{"compound": "monoclinic Ca₂S₅O", "space_group": "C2, #5", "method": "Hartree-Fock", "remark": "doubtful: the cell and its end members may not have kept one structure", "energy of mixing from CaO3 and CaS3 in the Aea2 structure [meV/atom]": 25.15}